Calculated properties

| Formula | Symmetry | Case | Method | Remark | Energy of substitution [eV] |
|---|---|---|---|---|---|
| BaYSe2F | P4/mmm | La substituting for Y, 1 in 8 | DFT (LDA) | doubtful: it includes the strain energy of another functional's geometry | 0.66 |
| Zn2SiO4-V | Imma | In substituting for Zn (site 2 of 3), 1 in 8 | r2SCAN+D3(BJ)-ATM | - | 2.24 |
| rock-salt GaTe | Fm3̄m, cubic | Sb_Ga, 1 in 16 | DFT-HSE06 | doubtful | 0.60 |
| NiHf₆Si₂ | P6̄2m, hexagonal | Ge_Si, 1 in 6 | DFT-HSE06 | - | 0.04 |
| Ca2ScBiO6 | P21/c | As substituting for Bi, 1 in 4 | DFT (LDA) | doubtful: it includes the strain energy of another functional's geometry | -1.97 |
| AlIrTh | P31m, trigonal | Fe_Ir (next to 3 Al and 6 Th), 1 in 9 | mBEEF | doubtful: it includes the strain energy of another functional's geometry | 2.39 |
| Fe₃ZrB₂ | P6/mmm, hexagonal | Cu_Fe, 1 in 18 | SOGGA | doubtful: it includes the strain energy of another functional's geometry | 0.28 |
| TaBiBa₂O₆ | C2/m, monoclinic | Ge_Ta, 1 in 4 | vdW-DF-C09 | doubtful: it includes the strain energy of another functional's geometry | 6.58 |
| Ir₃Ru | P6₃/mmc, hexagonal | Co_Ru, 1 in 6 | r2SCAN+rVV10 | - | 0.05 |
| Cs₂TeI₄ | I4/mmm, tetragonal | Br_Te, 1 in 4 | optB88-vdW | doubtful: it includes the strain energy of another functional's geometry | 0.56 |
| Na2TlSbI6 | R3 | Mg substituting for Na (site 1 of 2), 1 in 8 | r2SCAN+rVV10 | doubtful: it includes the strain energy of another functional's geometry | 1.33 |
| InPt₂ScSr | I4̄m2, tetragonal | Cd_In, 1 in 5 | r2SCAN+SOC | - | 0.57 |
| PtPdGe | P6₃mc, hexagonal | Al_Ge, 1 in 12 | DFT-PBEsol | - | -0.84 |
| MgB₇ | C2/m, monoclinic | O_B (site 1 of 5), 1 in 56 | TM | doubtful: it includes the strain energy of another functional's geometry | 1.47 |
| Ti4TaAl2C3 | R3m | S substituting for C (site 3 of 3), 1 in 12 | DFT-PBEsol | - | -0.38 |
| PtSnS₂Te₂ | P3m1, trigonal | Cl_S (site 1 of 2), 1 in 8 | HSE06+D3(BJ) | - | 0.08 |